formula & case & theory & remark & result \\
\hline
an N dangling bond (backed by two Si) near the interface of Si3N4 on the polar faces of GaN & 1.8 Å into the amorphous Si3N4 from interface 2, the N face, (000-1), of GaN against Si3N4 & HSE06 & one site in one model; this method missed its lab check & transition level above valence band of GaN (0/-1) 1.43 eV \\
near-interface N vacancy complexed with 2 F atoms for SiO$_{2}$ on the polar faces of GaN & 1.3 Å from the SiO$_{2}$/Ga-face GaN(0001) interface (interface 1), on the GaN side & r2SCAN & one site in one model; one charge is only metastable; the same calculation in HSE06 missed its lab check & transition level above valence band of GaN (+1/0) 2.50 eV \\
V_N defect in the interface region of Al$_{2}$O$_{3}$ on GaN(0001) & 6.2 Å from the Al$_{2}$O$_{3}$/N-face GaN(000$\bar{1}$) interface (interface 2), on the GaN side & TASK & one site in one model; one charge is only metastable; the same calculation in HSE06 missed its lab check & transition level above valence band of GaN (+3/+2) -0.08 eV; transition level above valence band of GaN (+3/+1) -0.16 eV; transition level above valence band of GaN (+2/+1) -0.24 eV \\